RPBE ΔSCF on r2SCAN+rVV10 geometries predicts that a surface W atom (bonded to 10 W, and to 3 C and N of the adsorbate; level with the adsorbate-free surface's top heavy atom) beside intact adsorbed benzotriazole on bare W(110) surface (coverage 0.88 × 10¹⁴ cm⁻²) (remark: its lab check passed, but had no case like this) has a core-level W 4f7/2 binding energy (from the Fermi level, calibrated to one measured line) of 31.35 eV and a core-level W 4f7/2 binding-energy shift (relative to the substrate's own line) of -0.04 eV.